First-principles data

| compound | symmetry | case | functional | migration barrier for Mg by vacancies [eV] |
|---|---|---|---|---|
| RbMg(CO3)F | P-62m | - | r²SCAN (on a learned potential's structures, which DFT didn't relax again where its forces were small, with any size correction from that potential's own relaxations) | 1.86 |
| triclinic Mg₂B₂O₅ | - | ion: Mg, by: vacancy, directions: 1 | r²SCAN (on a learned potential's structures, which DFT didn't relax again where its forces were small, with any size correction from that potential's own relaxations) | 1.13 |